Formula; Symmetry; Theory; Remark; Energy of mixing from KZnF3 and NaZnF3 in the Pm-3m structure [meV/atom]
KNaZn2F6; Fm-3m; DFT-PBEsol; doubtful: it includes the strain energy of another functional's geometry; 1.580